formula, symmetry, case, theory, remark, result
Cl loss from SiHCl3* to give SiHCl2* and Cl* on the Si-terminated (112) facet of tetragonal-phase MoSi2 already covered by 8.1 Cl adatoms per nm², -, slab area 1.24 × 10⁻¹⁴ cm² per cell, harmonic transition-state theory on RPBE//rev-vdW-DF2, "the surface itself rearranges; the layer has a lower arrangement that the search missed; the layer rearranges into a higher form than its reference, and a lower one may exist; may include a further rebuilding of the surface; the reactant is unbound in this method, so this means little", log10 of the forward rate constant in s⁻¹ at 200 °C -27.6; log10 of the forward rate constant in s⁻¹ at 300 °C -20.8; log10 of the forward rate constant in s⁻¹ at 400 °C -15.9
clean Al(111), -, "ordered monolayer of the thiol C18H38S (R-SH → RS* + ½ H2, R = octadecyl), surface density 4.15 molecules per nm², 2 in each cell", rev-vdW-DF2, not checked against measurements; a thicker slab binds a little more weakly, "energy of reaction per attached molecule starting from the unfunctionalised substrate and the gas (negative if downhill) -2.61 eV; areal reaction energy ΔE/A (uncoated surface and gas as reference, ΔE < 0 favorable) -10.8 eV/nm²"
OH-terminated amorphous InGaZnO4 (6.9 OH nm⁻²), -, "band of the Hf-O stretch of O bonded to Hf and two Zn (mixed with the symmetric Zn-O stretch of O bonded to Hf and two Zn; one mode per cell) at the reacting site after the step O-H* + O-HfCl3* → (O)2HfCl2* + HCl (earlier: HfCl4 binds at O-H and loses Cl as HCl), computational cell 1.2 nm² in area", DFT (PBEsol), "not checked against measurements; one small patch, and a learned potential made the glass; the product may have lower forms; rough, from few k-points", in-plane IR intensity per cell (x + y) 450 km/mol
amorphous oxide with a metal composition of In:Ga:Zn = 1:3:2, -, "Ga atom (with a share of the trapped electrons; neighbours O at 1.88, 1.88 and 1.90 Å; nearest metal Zn at 2.49 Å; 1.61 Å from the defect) at an O vacancy with one H 3.6 Å away (charge -1; as H on metal; the missing O was bonded to 1 Ga and 3 Zn; the metals nearest to the vacant site are Zn at 1.2 Å, Ga at 1.6 Å, Zn at 2.4 Å, Ga at 3.0 Å and Ga at 3.5 Å)", HSE06 ΔSCF on r2SCAN geometries, "not checked against measurements; a learned potential made the glass; metals trap two of the electrons, and in HSE06 such forms are almost never as stable as charge +1; without the cell's charged background, about 0.2 eV higher per unit of positive charge", Ga 2p BE shift vs. mean Ga BE of the defect-free film -0.68 eV
a-InGaO (In:Ga = 1:1), -, "O atom (of a hydroxyl; neighbours Ga at 1.89 Å (which has 4 O), In at 2.16 Å (5 O), In at 2.61 Å (6 O); H at 1.040 Å; 1.04 Å from the defect) at interstitial H (charge +1; as a hydroxyl; nearest metals Ga at 2.4 Å, Ga at 2.7 Å, In at 2.8 Å, In at 2.8 Å and In at 2.8 Å)", LAK ΔSCF on r2SCAN geometries, "a learned potential made the glass; without the cell's charged background, about 0.2 eV higher per unit of positive charge", O 1s BE shift vs. mean O BE of the defect-free film 1.69 eV
BaTiO3–CaTiO3 perovskite superlattice with (001) orientation, -, "1 and 1 cation planes in turn, stress-free, space group Aem2, pseudocubic axes a ≤ b", DFT (LDA), not checked against measurements, average Ti polar off-centering along a 0.000 Å; mean polar displacement Δ_Ti along b 0.188 Å; average Ti polar off-centering along c 0.000 Å
SiH3(NMe2) adsorbed on bare TaC(100), -, "intact molecule, surface coverage 0.78 nm^-2", vdW-DF2, -, shortest bond length between an Si atom of the adsorbate and an C atom of the surface 1.84 Å
CdS, P63mc, "hexagonal wurtzite, tensile loading parallel to [0001], cell otherwise free to deform", HSE06 on r2SCAN geometries, on a coarse k-mesh that may miss the band edges, band gap at the r2SCAN maximum stress 1.31 eV
6-layer stack of BN in Ab Bc Ca Ab Ca Bc stacking, -, "registry given bottom first, anions in caps", r2SCAN+rVV10, not checked against measurements, E_v(K) vs. top-surface vacuum level -5.969 eV; contribution of layer 1 from the bottom to the valence band maximum 100 %; contribution of layer 2 from the bottom to the valence band maximum 0.00 %; contribution of layer 3 from the bottom to the valence band maximum 0.00 %; contribution of layer 4 from the bottom to the valence band maximum 0.00 %; contribution of layer 5 from the bottom to the valence band maximum 0.00 %
hydroxylated bixbyite In2O3(111) surface with a bridging OH density of 3.4 nm⁻², -, "reaction O-ZnMe* + H2O → O-Zn(OH)* + CH4 (co-reactant's ligand exchange; following O-H* + ZnMe2 → O-ZnMe* + CH4; the grafted Zn is bonded to one O and one OH of the surface), slab model with a 1.78 nm² lateral cell", transition-state theory on RPBE//r2SCAN+rVV10, r2SCAN+rVV10 missed its lab check on barriers, "log10 of the reaction rate per free site in s⁻¹ from the gas at 1 Torr and 200 °C -10.8; log10 of the reaction rate per free site in s⁻¹ from the gas at 1 Torr and 300 °C -8.6; log10 of the reaction rate per free site in s⁻¹ from the gas at 1 Torr and 400 °C -7.1; log10 of the surface reaction rate constant in s⁻¹, starting from the adsorbed state, at 100 °C -8.1; log10 of the surface reaction rate constant in s⁻¹, starting from the adsorbed state, at 200 °C -3.8; log10 of the surface reaction rate constant in s⁻¹, starting from the adsorbed state, at 300 °C -0.9"
α-cristobalite SiO2(101) with 4.9 single silanols per nm², -, "surface O atom (bonded to H and Si, and to Ni of the adsorbate; donating an H bond to O; 0.3 Å below the adsorbate-free surface's top heavy atom) beside the adsorbed product of the step Ni(CO)4 → Ni(CO)3* + CO, coverage 0.61 per nm²", HSE06 ΔSCF on r2SCAN+rVV10 geometries, "its lab check passed, but had no case like this; the product may have lower forms", "E_B(O 1s) (adsorbate-free surface E_vac = 0, calibrated to one experimental line) 538.73 eV; O 1s chemical shift referenced to the substrate's own O 1s line 0.78 eV"
BH3* → BH2* + H* on Ru(0001) with 3.1 Me-amd per nm², -, "1.59 nm² cell, Me-amd: N,N'-dimethylacetamidinate", optB88-vdW//rev-vdW-DF2, not checked against measurements, ΔE_rxn (species adsorbed separately) 0.02 eV